Computed values

Na4Al3Ti3O12Cl (P-43n) by r2SCAN (remark: without LO-TO splitting) => top optical phonon 930 cm⁻¹
cubic double perovskite PMW by r2SCAN (remark: without LO-TO splitting) => top optical phonon 849 cm⁻¹
tetragonal CsCdNbTe₄ (#82) by r2SCAN (remark: without LO-TO splitting) => top optical phonon 258 cm⁻¹
tetragonal NaTlCl₄ (#125) by r2SCAN (remark: without LO-TO splitting) => top optical phonon 291 cm⁻¹
tetragonal FrLaO₂ (#122) by HSE06 (remark: without LO-TO splitting) => top optical phonon 616 cm⁻¹
Hg2Ge2O5 (C2) by HSE06 (remark: without LO-TO splitting) => top optical phonon 929 cm⁻¹
tetragonal Ba₁₃Sn₈Si₆As₂₂ (#121) by r²SCAN+rVV10 (remark: without LO-TO splitting) => top optical phonon 412 cm⁻¹
K5ReO6 (C2/m) by r2SCAN (remark: without LO-TO splitting) => top optical phonon 757 cm⁻¹
hexagonal Ra₂SrCl₆ (#174) by r²SCAN+rVV10 (remark: without LO-TO splitting) => top optical phonon 225 cm⁻¹
CsNaS (P4/nmm) by r²SCAN+rVV10 (remark: without LO-TO splitting) => top optical phonon 223 cm⁻¹
K2LiNbO4 (Amm2) by r2SCAN (remark: without LO-TO splitting) => top optical phonon 821 cm⁻¹
orthorhombic Rb₂PdSe₂ (#71) by r²SCAN+rVV10 (remark: without LO-TO splitting) => top optical phonon 233 cm⁻¹